{"formula": "freestanding Hf0.5Zr0.5O2 membrane with (001) faces and 8 cation layers, derived from the monoclinic P21/c polymorph", "case": "ordered in alternate Hf and Zr planes, lattice relaxed in the film plane, areas from the initial cut, zero adsorbate coverage", "xc": "LDA on r²SCAN+rVV10 geometries", "remark": "not checked against measurements", "surface energy (mean of both faces) [J/m²]": 1.7, "energy relative to the bulk monoclinic (P21/c) phase [meV per cation]": 359.9, "energy of the crystal that it was cut from relative to the bulk monoclinic (P21/c) phase [meV per cation]": 0.3, "magnitude of the difference between its faces' vacuum levels [eV]": 0.16}